crystal & system & theory & remark & result \\
\hline
amorphous InGaZnO$_4$ with a low mass density of 5.53 g cm⁻³ & Ga atom (bonded to 4 O; 3.93 Å from the defect) at an O vacancy holding one H (charge -1; as H on metal; the missing O was bonded to 3 In and 1 Ga; nearest metals Zn at 1.4 Å, In at 1.8 Å, In at 2.3 Å, Ga at 3.0 Å and Ga at 3.5 Å) & LAK on r²SCAN geometries & such values missed their lab check; a learned potential made the glass; metals trap two of the electrons, and in HSE06 such forms are almost never as stable as charge +1; includes a lasting rearrangement of the glass & ⁷¹Ga quadrupolar coupling constant C_Q 19.0 MHz \\
amorphous mixed oxide of indium, gallium and zinc in the atomic proportions 1:3:2 & Ga atom (bonded to 3 O and 1 H; to 4 O without the defect; 1.74 Å from the defect) at an O vacancy holding one H (charge +1; as H on metal; the missing O was bonded to 1 In and 2 Ga; nearest metals Ga at 1.9 Å, Ga at 1.9 Å, In at 2.7 Å, Zn at 3.4 Å and In at 3.5 Å) & LAK on r²SCAN geometries & such values missed their lab check; a learned potential made the glass & ⁷¹Ga quadrupolar coupling constant C_Q 27.2 MHz \\
amorphous mixed oxide of indium, gallium and zinc in the atomic proportions 2:3:1 & Ga atom (bonded to 4 O; to 5 O without the defect; 2.26 Å from the defect) at an O vacancy (charge +2; the missing O was bonded to 1 In and 2 Ga; nearest metals In at 2.2 Å, Ga at 2.2 Å, Ga at 2.3 Å, In at 3.4 Å and Zn at 3.4 Å) & HSE06 on r²SCAN geometries & such values missed their lab check; a learned potential made the glass & ⁷¹Ga quadrupolar coupling constant C_Q 18.2 MHz \\
non-crystalline Ga$_2$O$_3$ & Ga atom (bonded to 5 O; 3.75 Å from the defect) at interstitial H (charge +1; as a hydroxyl; nearest metals Ga at 2.4 Å, Ga at 2.5 Å, Ga at 2.7 Å, Ga at 3.1 Å and Ga at 3.3 Å) & LAK on r²SCAN geometries & such values missed their lab check; a learned potential made the glass; includes a lasting rearrangement of the glass; the sign means little, as η is near 1 & ⁷¹Ga quadrupolar coupling constant C_Q -17.4 MHz \\
amorphous ternary oxide containing indium and gallium in a mole ratio of 2 to 1 & Ga atom (bonded to 4 O; 3.02 Å from the defect) at interstitial H (charge +1; as a hydroxyl; nearest metals Ga at 2.4 Å, In at 2.7 Å, Ga at 2.8 Å, Ga at 3.0 Å and In at 3.2 Å) & LAK on r²SCAN geometries & such values missed their lab check; a learned potential made the glass & ⁷¹Ga quadrupolar coupling constant C_Q 10.3 MHz \\
amorphous In-Ga-Zn oxide (In:Ga:Zn = 1:2:1) & Ga atom (bonded to 4 O; 3.37 Å from the defect) at an O vacancy (charge +2; the missing O was bonded to 3 Ga; nearest metals Ga at 2.0 Å, Ga at 2.1 Å, Ga at 2.2 Å, Zn at 2.7 Å and Zn at 3.1 Å) & HSE06 on r²SCAN geometries & such values missed their lab check; a learned potential made the glass & ⁷¹Ga quadrupolar coupling constant C_Q -10.8 MHz \\
amorphous In-Ga oxide (In:Ga = 1:2) & Ga atom (bonded to 5 O; to 4 O without the defect; 2.91 Å from the defect) at interstitial H (charge -1; as a hydroxyl; nearest metals In at 2.6 Å, In at 2.7 Å, Ga at 2.9 Å, Ga at 3.0 Å and Ga at 3.2 Å) & r2SCAN meta-GGA & such values missed their lab check; a learned potential made the glass; metals trap two of the electrons, and in HSE06 such forms are almost never as stable as charge +1; includes a lasting rearrangement of the glass; the sign means little, as η is near 1 & ⁷¹Ga quadrupolar coupling constant C_Q 16.6 MHz; asymmetry parameter η of the electric field gradient tensor 0.96 \\
amorphous mixed oxide of indium, gallium and zinc in the atomic proportions 2:1:1 & Ga atom (with a share of the trapped electrons; neighbours O at 1.87, 1.90 and 1.98 Å; nearest metal In at 2.75 Å; 1.54 Å from the defect) at an O vacancy (charge 0; the missing O was bonded to 1 In, 1 Ga and 1 Zn; nearest metals Ga at 1.5 Å, In at 1.7 Å, Zn at 2.0 Å, Ga at 3.1 Å and Zn at 3.5 Å) & r2SCAN meta-GGA & such values missed their lab check; a learned potential made the glass & ⁷¹Ga quadrupolar coupling constant C_Q 19.6 MHz; asymmetry parameter η of the electric field gradient tensor 0.52 \\
amorphous In-Ga oxide (In:Ga = 1:1) & Ga atom (bonded to 4 O; 2.74 Å from the defect) at an O vacancy holding two H (charge +2; as one H on metal and a hydroxyl; the missing O was bonded to 1 In and 2 Ga; nearest metals Ga at 1.6 Å, In at 2.1 Å, Ga at 2.7 Å, Ga at 3.0 Å and In at 3.2 Å) & LAK on r²SCAN geometries & such values missed their lab check; a learned potential made the glass & ⁷¹Ga quadrupolar coupling constant C_Q -24.9 MHz \\
amorphous mixed oxide of indium, gallium and zinc in the atomic proportions 1:4:1 & Ga atom (bonded to 5 O at 1.84 to 2.04 Å), pristine structure from quench run 1 & r2SCAN meta-GGA & such values missed their lab check; a learned potential made the glass & ⁷¹Ga quadrupolar coupling constant C_Q 24.0 MHz; asymmetry parameter η of the electric field gradient tensor 0.48 \\
amorphous mixed oxide of indium, gallium and zinc in the atomic proportions 1:1:2 & Ga atom (bonded to 5 O; 3.65 Å from the defect) at interstitial H (charge -1; as a hydroxyl; nearest metals Zn at 2.4 Å, Zn at 2.4 Å, Zn at 2.5 Å, Ga at 2.8 Å and In at 3.0 Å) & r2SCAN meta-GGA & such values missed their lab check; a learned potential made the glass; it may ionize in a larger cell; metals trap two of the electrons, and in HSE06 such forms are almost never as stable as charge +1 & ⁷¹Ga quadrupolar coupling constant C_Q -16.8 MHz; asymmetry parameter η of the electric field gradient tensor 0.85 \\
amorphous Ga-Zn oxide (Ga:Zn = 2:1) & Ga atom (bonded to 4 O at 1.83 to 1.95 Å), defect-free, quenched sample 1 & HSE06 on r²SCAN geometries & such values missed their lab check; a learned potential made the glass; the sign means little, as η is near 1 & ⁷¹Ga quadrupolar coupling constant C_Q 21.2 MHz \\